Computed values

Task: estimate the ωB97M-V//ωB97X-D3(BJ) result for gaseous Cr(CO)4(PH3) (name: tetracarbonyl(phosphine)chromium).
Answer: anion relaxation energy (E_relaxed − E_neutral geometry) -0.20 eV

Task: estimate the ωB97M-V//ωB97X-D3(BJ) result for gaseous Ni(OH)(iPr-amd) (name: (N,N'-diisopropylacetamidinato)(hydroxo)nickel).
Answer: anion relaxation energy (E_relaxed − E_neutral geometry) -0.35 eV

Task: estimate the ωB97M-V//ωB97X-D3(BJ) result for gaseous TiCl4(AsH3) (name: (arsine)tetrachlorotitanium).
Answer: energy change of the anion on relaxation from the neutral geometry (anion consists of weakly bound fragments) -0.59 eV